According to LDA, the barium lanthanum niobium oxide Ba<sub>2</sub>LaNbO<sub>6</sub> in I4/m has a calculated E<sub>g</sub>^dir of 3.248 eV.
At the HSE06 level, the Ni-Pt-Cu-Ga compound NiPt<sub>5</sub>Cu<sub>4</sub>Ga<sub>2</sub> in C2/m (at 8 gigapascals) shows a calculated E<sub>g</sub> of 0.00 eV.
According to HSE06, the Ta-Nb-Ru compound Ta<sub>2</sub>NbRu in P4/mmm has a V/N of 16.5 A^3/atom.
According to HSE06, the Fe-Rh compound Fe<sub>2</sub>Rh in Fd-3m (remark: doubtful) has a V/N of 13.2 A^3/atom.